Simulation summary

r2SCAN+rVV10 gives a surface Ir atom (bonded to 9 Ir, and to C of the adsorbate; 0.2 Å above the adsorbate-free surface's top heavy atom; one of 2 alike) beside reacted Cr(CO)6 (split into C4CrO4 (on Ir) and 2 × CO (on Ir)) on pristine Ir(111) (coverage 0.98 per nm²) (remark: other products may be lower) a min. Ir-Ir bond distance of 2.71 Å, a longest Ir–Ir bond length of 2.86 Å and an iridium–carbon bond distance to the adsorbate of 1.84 Å.